## hexagonal LaIr(10-10) (P6_3/mmc, hexagonal), 15.4 Å slab
r²SCAN results
density of states within about 0.2 eV of the Fermi level: 0.472 states/eV per atom